Computed values

La5NiGe2 (Pbam) by r²SCAN => 5d orbital population per La atom (occupied states) 2.2, centroid of the occupied La 5d PDOS (EF = 0) -1.55 eV, 4f orbital population per La atom (occupied states) 0.1, centroid of the occupied La 4f PDOS (EF = 0) -1.29 eV, 3d orbital population per Ni atom (occupied states) 8.8, centroid of the occupied Ni 3d PDOS (EF = 0) -2.23 eV
Ir2Zn2B (P4/mbm) by r²SCAN => shear modulus μ 76.2 GPa, Young's modulus of elasticity 205 GPa, lateral contraction ratio ν 0.34, density 13.1 g/cm³, incompressibility K 213 GPa, A^U 0.58
Mo₃Mn₃N (Fd3̄m) by r²SCAN => heat of formation -0.18 eV/atom
SbKrF₇ (P2₁/c) by r²SCAN+rVV10 => average Bader charge of Sb 3.39 e, average Bader charge of Kr 1.06 e, average Bader charge of F -0.64 e
La₂ScCu (P4mm) by r²SCAN => nearest-neighbour Sc–Cu distance 2.77 angstrom, nearest-neighbour La–Cu distance 3.20 angstrom, La–La nearest-neighbor distance 3.49 angstrom
AgVSe2 (Pbcm) by r²SCAN => electron effective mass m* 0.99 m0
CdZrWO6 (P42nm) by r²SCAN => electric field gradient (EFG) Vzz at tungsten nuclei 6.32 ×10²¹ V/m², EFG asymmetry (W) 0.77
LiBa₅Nb₄O₁₅ (R3̄m) by r²SCAN => computed band gap Eg 0.00 eV
ordered Cs₀.₅Li₀.₅GaH₄ (R3̄) by r²SCAN shifted to the HSE06 gap => refractive index for 589 nm light polarised normal to the c axis 1.70, refractive index at 589 nm for light polarized along c 1.69
Hg₂NpBr₄ (P1̄) by r²SCAN+U => Hg–Hg nearest-neighbor distance 2.81 angstrom, nearest-neighbour Hg–Br distance 2.90 angstrom, nearest-neighbour Np–Br distance 2.93 angstrom
YMgIn₂ (P4/mmm) by r²SCAN => elastic stiffness constant C11 108 GPa, elastic stiffness constant C12 25.3 GPa, elastic stiffness constant C13 37.8 GPa, elastic stiffness constant C33 118 GPa, elastic stiffness constant C44 48.3 GPa, elastic stiffness constant C66 50.2 GPa
Ga4O3(BO3)2 (C2/m) by r²SCAN shifted to the HSE06 gap => n∞ 1.67, ε∞ 2.79, optical constant n at 589 nm 1.69, long-wavelength refractive-index anisotropy 0.061, birefringence (λ = 589 nm) 0.063, Vd 60